DFT results

r²SCAN+rVV10 gives CoC6O2N6H8 in C2/m (remark: the magnetic order is undecided) a highest magnetic moment on any atom of 2.59 μ_B, a magnetization of 0.15 T and an energy change from FM to the most stable non-FM ordering of -1 meV per magnetic atom.